MnRe5Cd2Ge4 (space group Cmmm)
functional: r2SCAN
remark: not the ground state
average distance d_avg from Re to the 10 nearest atoms: 2.679 Å